DFT results

HSE06 (partly with r²SCAN force constants) + T-matrix and Boltzmann transport predicts that a Mn dopant on a Si site (MnSi) in 4H-SiC (4H, Si(k) site, charge state -2, 5 unpaired electrons, free-carrier scattering neglected, defect concentration 1 × 10²⁰ cm⁻³, directionally averaged) (remark: the same calculation in r2SCAN missed its lab check on dopants that give free carriers; leaves out scattering by the defect's spin or reorientation) has a lattice thermal conductivity at 300 K with defect scattering from the mass difference only of 311 W/mK.